Simulation summary

A surface W atom (bonded to 10 W, and to C and In of the adsorbate; level with the adsorbate-free surface's top heavy atom) beside the adsorbed product of the step InMe3 → InMe2* + Me* on bare W(110) (coverage 0.88 per nm²) was studied in PBEsol ΔSCF on r2SCAN+rVV10 geometries (remark: its lab check passed, but had no case like this; the product may have lower forms), where its W 4f7/2 binding energy (referenced to the Fermi level, calibrated to one measured line) equals 31.26 eV and its W 4f7/2 core-level shift with respect to the substrate line equals -0.13 eV.